Q: What does r²SCAN ΔSCF on r²SCAN+rVV10 geometries give for a C atom (in C4H10N; bonded to 2 H, N and C; one of 2 alike) of reacted SiH3(NEt2) (split into SiH3 (on Si) and C4H10N (on Si)) on pristine p(2×2)-reconstructed Si(100) with buckled dimers (at a coverage of 0.85/nm²) (remark: its lab check passed, but had no case like this; other products may be lower)?
A: The C 1s binding energy (referenced to the vacuum level of the adsorbate-free surface, calibrated to one measured line) is 290.56 eV.

Q: What does r²SCAN ΔSCF on r²SCAN+rVV10 geometries give for a C atom (bonded to H and 2 C) of intact adsorbed hexafluoroacetylacetone (enol) on Ru(0001)-(2×2) with 0.25 ML of O in hcp sites (at a coverage of 0.99/nm²) (remark: its lab check passed, but had no case like this)?
A: The C 1s core-level binding energy relative to E_F (calibrated against one experimental peak) is 284.12 eV.

Task: estimate the PBEsol ΔSCF on r²SCAN+rVV10 geometries result for a C atom (in C5H7O2; bonded to H and 2 C) of reacted acetylacetone (enol) (split into C5H7O2 (on Hf) and H (on N)) on aminated m-HfO2(001) with 3.8 bridging NH2/nm² and 3.8 bridging OH/nm² (at a coverage of 0.95/nm²) (remark: its lab check passed, but had no case like this; the surface is metastable, as it has a lower form; other products may be lower).
Answer: C 1s binding energy (referenced to the vacuum level of the adsorbate-free surface, calibrated to one measured line) 289.34 eV

Q: What does HSE06 ΔSCF on r²SCAN+rVV10 geometries give for a C atom (in CO2; bonded to 2 O, and to O of the surface) of reacted CO2 (turned into CHO3 (with OH from the slab, on Al)) on amorphous Al2O3 with 7.2 OH per nm² (coverage 0.90 per nm²) (remark: one small patch, and a learned potential made the glass; the surface is metastable, as it has a lower form; other products may be lower; less sure, as electrons probably drifted into a level that the hole pulls down)?
A: The C 1s binding energy (referenced to the vacuum level of the adsorbate-free surface, calibrated to one measured line) is 295.78 eV.

Q: What does PBEsol ΔSCF on r²SCAN+rVV10 geometries give for a surface C atom (bonded to 3 H, and to C of the adsorbate; 0.7 Å above the adsorbate-free surface's top heavy atom) beside reacted acetylacetone (enol) (turned into C6H11O2 (with CH3 from the slab, on Si)) on CH3-functionalized a-SiO2 with 4.1 Si-CH3 sites per nm² (at a coverage of 0.69/nm²) (remark: its lab check passed, but had no case like this; one small patch, and a learned potential made the glass; other products may be lower)?
A: The C 1s binding energy (referenced to the vacuum level of the adsorbate-free surface, calibrated to one measured line) is 289.61 eV.

Task: estimate the RPBE ΔSCF on r²SCAN+rVV10 geometries result for a C atom (bonded to H and 2 C, and to 2 Mo of the surface; one of 2 alike) of intact adsorbed Mo(C6H6)2 on adsorbate-free Mo(110) (at a coverage of 0.89/nm²) (remark: its lab check passed, but had no case like this; partly dissociated, with a bond stretched by over 18%; at best metastable, as a reacted form is lower).
Answer: C 1s core-level binding energy relative to E_F (calibrated against one experimental peak) 284.25 eV

Q: What does r²SCAN ΔSCF on r²SCAN+rVV10 geometries give for a C atom (bonded to 3 H and N; one of 2 alike) of intact adsorbed HNMe2 on am-InGaZnO4 with a surface OH concentration of 6.9 per nm² (at a coverage of 0.86/nm²) (remark: its lab check passed, but had no case like this; one small patch, and a learned potential made the glass; the surface is metastable, as it has a lower form)?
A: The C 1s binding energy (referenced to the vacuum level of the adsorbate-free surface, calibrated to one measured line) is 291.00 eV.